First-principles data

PET-OMat-S (machine-learned potential) run on FeCoPtNi (Pmm2, no. 25), [010] axis strained uniaxially by +1.6% finished: volume = 12.4 Å³ per atom